Calculations on aluminum-site nickel (Ni_Al) in AlN (aluminum nitride) (charge -2, spin 1/2, about Cs symmetry, nucleus: N with 3 Al at 1.81 to 1.83 Å and 1 Ni at 2.07 Å, 2.07 Å from the atom with the most spin, mean of 2 alike) with r2SCAN on HSE06 geometries (remark: in a test radical the isotropic part was over 25% off the all-electron value) yield an isotropic ¹⁴N hyperfine coupling a of 3.04 MHz and an axial ¹⁴N hyperfine coupling b (A∥ = a + 2b) of 1.28 MHz.
With r2SCAN on HSE06 geometries, we obtain for a vacancy–beryllium defect pair (V_Ga–Be_Ga) in GaN (gallium(III) nitride) (charge -2, spin 1, about C1 symmetry, nucleus: N with 1 Be at 1.76 Å and 2 Ga at 1.92 to 1.93 Å, with the most spin) (remark: in a test radical the isotropic part was over 25% off the all-electron value) an isotropic ¹⁴N hyperfine coupling a of 28.6 MHz and an axial ¹⁴N hyperfine coupling b (A∥ = a + 2b) of 19.3 MHz.
With r2SCAN on HSE06 geometries, we obtain for a vacancy–carbon defect pair (V_N–C_N) in cubic boron nitride (charge -1, spin 1/2, about Cs symmetry, nucleus: N with 4 B at 1.53 to 1.58 Å, 4.01 Å from the atom with the most spin, mean of 2 alike) (remark: in a test radical the isotropic part was over 25% off the all-electron value) an isotropic ¹⁴N hyperfine coupling a of 10.8 MHz and an axial ¹⁴N hyperfine coupling b (A∥ = a + 2b) of 1.06 MHz.